With r²SCAN+U, we obtain for monoclinic Ti2TcO6 in P2_1/c a calculated density of 5.07 g cm⁻³ and an E_compound − E_competing phases of 7 meV atom⁻¹. Calculations on hexagonal CsAg3F9 in P6/mmm with DFT-r2SCAN yield a calculated density of 4.64 g cm⁻³, an E_compound − E_competing phases of 24 meV atom⁻¹, a cohesive energy of 2.85 eV per atom and a N(EF) of 0.15 per eV per atom. With r²SCAN+rVV10, we obtain for monoclinic PdGeSb2S6 in C2/m a calculated density of 4.13 g cm⁻³, an E_compound − E_competing phases of 45 meV atom⁻¹ and a cohesive energy of 3.58 eV per atom. With r²SCAN+U, we obtain for monoclinic BaNi2TiO6 in Cm a calculated density of 5.69 g cm⁻³ and an E_compound − E_competing phases of 30 meV atom⁻¹. Experiment gives V2O5 (rhombic, Pmmn) a density of 3.357 g/cm³ (291 K). With r²SCAN+U+rVV10, we obtain for monoclinic V2O5 in P2_1/m (spin polarization neglected) a calculated density of 3.54 g cm⁻³. Calculations on YIn3O6 in Pcca with DFT-r2SCAN yield a calculated density of 6.48 g cm⁻³, an E_compound − E_competing phases of 23 meV atom⁻¹ and a cohesive energy of 5.17 eV per atom. Calculations on monoclinic Au2RuO3 in Pm with DFT-r2SCAN yield a calculated density of 10.46 g cm⁻³ and an E_compound − E_competing phases of 51 meV atom⁻¹. Calculations on Ti2(CN2)N2 in P-3m1 with r²SCAN+rVV10 yield a calculated density of 2.90 g cm⁻³, an E_compound − E_competing phases of 301 meV atom⁻¹ and a cohesive energy of 6.14 eV per atom. With DFT-r2SCAN, we obtain for tetragonal Ti2RhCu2Ge2Si2 in P4/nmm a calculated density of 6.79 g cm⁻³, an E_compound − E_competing phases of 103 meV atom⁻¹, a cohesive energy of 4.85 eV per atom and a N(EF) of 0.42 per eV per atom. With DFT-r2SCAN, we obtain for ZrTiCr2Ge2 in P4/nmm a calculated density of 6.58 g cm⁻³, an E_compound − E_competing phases of 40 meV atom⁻¹, a cohesive energy of 4.69 eV per atom and a N(EF) of 0.47 per eV per atom. Calculations on cubic V2GaSn in Fm-3m with DFT-r2SCAN yield a calculated density of 7.21 g cm⁻³, an E_compound − E_competing phases of 144 meV atom⁻¹, a cohesive energy of 3.93 eV per atom and a N(EF) of 0.48 per eV per atom. Calculations on orthorhombic ZrMnSi2 in Immm with DFT-r2SCAN yield a calculated density of 5.67 g cm⁻³, an E_compound − E_competing phases of 8 meV atom⁻¹, a cohesive energy of 5.21 eV per atom and a N(EF) of 0.36 per eV per atom. Calculations on monoclinic Ge2MoS7 in Pc with r²SCAN+rVV10 yield a calculated density of 3.42 g cm⁻³, an E_compound − E_competing phases of 35 meV atom⁻¹ and a cohesive energy of 4.07 eV per atom. With r²SCAN+U, we obtain for rhombohedral MoBO3 in R-3c a calculated density of 5.06 g cm⁻³ and an E_compound − E_competing phases of -105 meV atom⁻¹. Calculations on NbCo2CdP3 in Pmm2 with r²SCAN+rVV10 yield a calculated density of 6.42 g cm⁻³, an E_compound − E_competing phases of 290 meV atom⁻¹, a cohesive energy of 4.44 eV per atom and a N(EF) of 0.51 per eV per atom. Calculations on In2GeTe in I-42d with r²SCAN+rVV10 yield a calculated density of 5.54 g cm⁻³, an E_compound − E_competing phases of 6 meV atom⁻¹ and a cohesive energy of 3.18 eV per atom. Calculations on rhombohedral Ga2N in R-3m with DFT-r2SCAN yield a calculated density of 5.99 g cm⁻³, an E_compound − E_competing phases of 242 meV atom⁻¹, a cohesive energy of 3.68 eV per atom and a N(EF) of 0.09 per eV per atom. With r²SCAN+rVV10, we obtain for triclinic Al2TeS5 in P1 a calculated density of 2.92 g cm⁻³, an E_compound − E_competing phases of 55 meV atom⁻¹ and a cohesive energy of 3.90 eV per atom. With r²SCAN+rVV10, we obtain for triclinic Ti2VTeSe4 in P-1 a calculated density of 5.66 g cm⁻³, an E_compound − E_competing phases of 24 meV atom⁻¹, a cohesive energy of 4.66 eV per atom and a N(EF) of 0.15 per eV per atom. With r²SCAN+U+rVV10, we obtain for monoclinic Co2SnO5 in C2/c (spin polarization neglected) a calculated density of 6.80 g cm⁻³. With DFT-r2SCAN, we obtain for cubic YCu3O6 in Ia-3 a calculated density of 5.46 g cm⁻³, an E_compound − E_competing phases of 242 meV atom⁻¹ and a cohesive energy of 4.54 eV per atom. With DFT-r2SCAN, we obtain for tetragonal Ru2Cu3 in I4/mmm a calculated density of 10.46 g cm⁻³, an E_compound − E_competing phases of 140 meV atom⁻¹, a cohesive energy of 4.71 eV per atom and a N(EF) of 0.76 per eV per atom. Calculations on orthorhombic RbBi3S5 in Pnma with r²SCAN+rVV10 yield a calculated density of 5.75 g cm⁻³, an E_compound − E_competing phases of -1 meV atom⁻¹ and a cohesive energy of 3.33 eV per atom. Calculations on CdSn5Sb2 in I-42m with r²SCAN+rVV10 yield a calculated density of 5.60 g cm⁻³, an E_compound − E_competing phases of 100 meV atom⁻¹, a cohesive energy of 2.96 eV per atom and a N(EF) of 0.08 per eV per atom. Calculations on monoclinic BaCr2RuO6 in C2/m with r²SCAN+U yield a calculated density of 6.27 g cm⁻³, an E_compound − E_competing phases of 48 meV atom⁻¹ and a N(EF) of 0.09 per eV per atom. With DFT-r2SCAN, we obtain for monoclinic LiFe2Pd3Al6 in C2/m a calculated density of 6.14 g cm⁻³, an E_compound − E_competing phases of 26 meV atom⁻¹, a cohesive energy of 4.31 eV per atom and a N(EF) of 0.34 per eV per atom. With r²SCAN+U, we obtain for Na8ZnMn2O3F8 in Cm a calculated density of 3.65 g cm⁻³ and an E_compound − E_competing phases of 43 meV atom⁻¹. With DFT-r2SCAN, we obtain for cubic Zr4MnRuO in F-43m a calculated density of 7.51 g cm⁻³, an E_compound − E_competing phases of 47 meV atom⁻¹, a cohesive energy of 6.07 eV per atom and a N(EF) of 0.63 per eV per atom. Calculations on trigonal Sn2OS3 in P-3 with r²SCAN+rVV10 yield a calculated density of 4.60 g cm⁻³, an E_compound − E_competing phases of 66 meV atom⁻¹ and a cohesive energy of 3.98 eV per atom. With DFT-PBEsol, we obtain for CoPd3S in R-3c a calculated density of 10.21 g cm⁻³, an E_compound − E_competing phases of 101 meV atom⁻¹ and a N(EF) of 0.90 per eV per atom. With DFT-r2SCAN, we obtain for tetragonal Co4Ni4Pt in I4/mmm a calculated density of 10.95 g cm⁻³, an E_compound − E_competing phases of 34 meV atom⁻¹, a cohesive energy of 4.83 eV per atom and a N(EF) of 0.89 per eV per atom. Calculations on orthorhombic BaZrO2 in Pma2 with DFT-r2SCAN yield a calculated density of 5.58 g cm⁻³, an E_compound − E_competing phases of 98 meV atom⁻¹, a cohesive energy of 6.25 eV per atom and a N(EF) of 0.27 per eV per atom.